crystal, space group, functional, bulk modulus [GPa]
triclinic WOCl₃, #2, r2SCAN+rVV10, 22